DFT results

monoclinic HfO2 (P21/c), Fe(i), charge -1, spin 1/2, about C1 symmetry, nucleus: Hf with 7 O at 2.10 to 2.26 Å and 1 Fe at 2.70 Å, 2.7 Å from the atom with the most spin / r2SCAN on HSE06 geometries (remark: hardly checked against measurements for such a metal; the orbital term is left out, and may be large; the isotropic part lacks core polarization) / isotropic hyperfine coupling constant of ¹⁷⁷Hf: -4.35 MHz / ¹⁷⁷Hf anisotropic hyperfine parameter b (A∥ = a + 2b): -2.70 MHz